Simulation summary

crystal, space group, case, functional, remark, result, measured
W₂CO, P6̄m2, at 15 GPa, DFT-PBE, -, density of electronic states g(E) within roughly 0.2 eV on either side of the Fermi level 0.479 states/eV per atom; average Fermi velocity 5.713 10⁵ m/s, -
tetrataenite (NiFe), -, -, DFT-r2SCAN, -, density of electronic states g(E) within roughly 0.2 eV on either side of the Fermi level 0.552 states/eV per atom; average Fermi velocity 5.474 10⁵ m/s; DOS spin polarization near EF -52.66 %; maximum atom-resolved spin moment 2.843 Bohr magnetons, "Fe0.5Ni0.5 (alloy, Fm-3m): ordered moment = 2.54 μB (single crystal, for Fe, 300 K, disordered, neutron scattering)"
TiTa₂Nb₂N₅, C2/m, -1% biaxial strain in the (001) plane, DFT-PBE, -, density of electronic states g(E) within roughly 0.2 eV on either side of the Fermi level 0.361 states/eV per atom; strain energy 4.200 meV per atom; average in-plane stress (σxx + σyy)/2 (tensile > 0) -6.092 GPa, -
RuBi₂, Pnnm, -, LDA (VWN), -, density of electronic states g(E) within roughly 0.2 eV on either side of the Fermi level 0.289 states/eV per atom, -
TaCo2Ag, P4/mmm, -, vdW-DF-cx, doubtful, density of electronic states g(E) within roughly 0.2 eV on either side of the Fermi level 0.160 states/eV per atom, -
VFeO₃, R3, on the lattice of CrFeO3, DFT-PBE, -, density of electronic states g(E) within roughly 0.2 eV on either side of the Fermi level 0.890 states/eV per atom; maximum atom-resolved spin moment 3.478 Bohr magnetons, -
Pd, Fm-3m, -1% biaxial strain in the (110) plane, DFT-PBEsol, -, density of electronic states g(E) within roughly 0.2 eV on either side of the Fermi level 2.100 states/eV per atom; average Fermi velocity 3.010 10⁵ m/s; strain energy 2.207 meV per atom; average in-plane stress (σxx + σyy)/2 (tensile > 0) -2.607 GPa, -
Hf₂ZrCN₂, P3m1, -, TPSS, -, density of electronic states g(E) within roughly 0.2 eV on either side of the Fermi level 0.275 states/eV per atom, -
MnCoPtNi, Pmmm, +4.5% biaxial strain in the (001) plane, DFT (LDA), -, density of electronic states g(E) within roughly 0.2 eV on either side of the Fermi level 1.295 states/eV per atom; average Fermi velocity 2.433 10⁵ m/s; DOS spin polarization near EF 21.23 %; maximum atom-resolved spin moment 2.732 Bohr magnetons, -
MoTiN₂, P6̄m2, -, rSCAN, -, density of electronic states g(E) within roughly 0.2 eV on either side of the Fermi level 0.580 states/eV per atom; average Fermi velocity 2.521 10⁵ m/s, -
RuNiAl₂, P4/mmm, +4.5% shear strain between [100] and [001], DFT-PBE, -, density of electronic states g(E) within roughly 0.2 eV on either side of the Fermi level 0.349 states/eV per atom; average Fermi velocity 5.277 10⁵ m/s; strain energy 8.643 meV per atom; tangential stress 4.790 GPa, -
ordered MnSe₀.₅Te₀.₅, P3m1, -, DFT-PBE, not the ground state; doubtful, density of electronic states g(E) within roughly 0.2 eV on either side of the Fermi level 0.246 states/eV per atom; DOS spin polarization near EF -37.53 %, -
TiNbGe₂, R3̄m, -, DFT-PBEsol, -, density of electronic states g(E) within roughly 0.2 eV on either side of the Fermi level 0.630 states/eV per atom; average Fermi velocity 3.461 10⁵ m/s; free-carrier plasma energy averaged over all directions 3.723 eV; ωp (basal plane) 3.966 eV; Drude plasma frequency for light polarized along c 3.182 eV; directionally averaged resistivity–mean free path product 13.55 10⁻¹⁶ Ω m², -
TiNbSi₄, F222, +0.8% uniaxial strain along [100], DFT-PBE, -, "density of electronic states g(E) within roughly 0.2 eV on either side of the Fermi level 0.259 states/eV per atom; strain energy 0.995 meV per atom; uniaxial stress (+ tensile, − compressive) 2.638 GPa", -
WTe₂, -, isolated sheet, DFT-PBE, -, density of electronic states g(E) within roughly 0.2 eV on either side of the Fermi level 0.165 states/eV per atom, -
TiAl, P3m1, -, TPSS, -, density of electronic states g(E) within roughly 0.2 eV on either side of the Fermi level 0.877 states/eV per atom, -
WC-type NbN, P-6m2, -1.2% biaxial strain in the (10-10) plane, DFT-PBEsol, -, density of electronic states g(E) within roughly 0.2 eV on either side of the Fermi level 0.122 states/eV per atom; strain energy 7.531 meV per atom; average in-plane stress (σxx + σyy)/2 (tensile > 0) -9.278 GPa, -
CuZnO₂, P4/nmm, -, DFT-PBE, doubtful, density of electronic states g(E) within roughly 0.2 eV on either side of the Fermi level 0.248 states/eV per atom, -
ordered Sn₂.₅Ge₀.₅C₂, Imm2, -, DFT (LDA), -, density of electronic states g(E) within roughly 0.2 eV on either side of the Fermi level 0.070 states/eV per atom, -
La₂AsO₂, I4/mmm, -, DFT-r2SCAN, -, density of electronic states g(E) within roughly 0.2 eV on either side of the Fermi level 0.221 states/eV per atom, -
ordered In₀.₅Ga₀.₅As₀.₅Sb₀.₅, R3m, -1.5% biaxial strain in the (0001) plane, DFT-PBE, -, density of electronic states g(E) within roughly 0.2 eV on either side of the Fermi level 0.128 states/eV per atom; strain energy 3.966 meV per atom; average in-plane stress (σxx + σyy)/2 (tensile > 0) -1.370 GPa, -
Pb₂TiMnO₆, P4/mmm, -2% biaxial strain in the (001) plane, DFT-PBE, -, density of electronic states g(E) within roughly 0.2 eV on either side of the Fermi level 0.125 states/eV per atom; DOS spin polarization near EF 92.65 %; maximum atom-resolved spin moment 2.680 Bohr magnetons; strain energy 9.644 meV per atom; average in-plane stress (σxx + σyy)/2 (tensile > 0) -6.461 GPa, -
ordered Ba₀.₅Ca₀.₅CrO₃, P4/mmm, "-3% biaxial strain in the (001) plane, other dimensions held", DFT-PBE, not the ground state, density of electronic states g(E) within roughly 0.2 eV on either side of the Fermi level 0.683 states/eV per atom; DOS spin polarization near EF 83.43 %, -
Ni₃Au₃Sn₂, R3̄m, -, DFT-PBE, -, density of electronic states g(E) within roughly 0.2 eV on either side of the Fermi level 0.454 states/eV per atom, -